Task: estimate the PBE result for Bi3ULa2 [C2/m].
Answer: magnetic moment per atom 0.00 μ_B/atom